{"formula": "Pd8Ge2Bi", "sg": "C2/m, #12", "xc": "HSE06", "computed electronic band gap [eV]": 0.00}
{"formula": "FeRu2Co2Pt4", "sg": "Cm, #8", "xc": "r2SCAN", "density ρ [g/cc]": 15.32, "mean NN distance [Å]": 2.652, "unit-cell parameter a [Å]": 8.547, "unit-cell parameter b [Å]": 3.830, "unit-cell parameter c [Å]": 8.072, "lattice parameter β (conventional cell) [degrees]": 108.5}
{"formula": "Nb4MoGa", "sg": "P4/mcc", "xc": "OFR2", "D(E) averaged from about 0.4 eV below to about 0.4 eV above E_F [states/eV per atom]": 1.060}
{"formula": "ScBi2Te4", "sg": "R-3m, #166", "xc": "LDA", "D(E) averaged from about 0.2 eV below to about 0.2 eV above E_F [states/eV per atom]": 0.638}